Calculated properties

Calculations on ScPtCuZn [#216] with WC yield a mean density of states in a window of roughly ±0.2 eV centred on E_F of 0.505 states/eV per atom and an average electron speed at the Fermi level of 6.359 10⁵ m/s.

Calculations on In2B3Sb5 [R3m] with r2SCAN yield an average volume per atom of 24.2 A^3/atom.

With r2SCAN, we obtain for Mo3Ge2Sn [#156] a magnetic moment per atom of 0.35 μB per atom.

With r2SCAN, we obtain for Si3Al5 [Cmmm] a theoretical density of 3.020 g/cc, an average distance from each atom to its closest neighbor of 2.704 Å, a lattice parameter along the a axis of 7.544 Å, a b-axis lattice constant of 8.104 Å, a c-axis lattice parameter of 3.942 Å and a mean bond length between the Si site and its 12 nearest neighbours of 2.775 Å.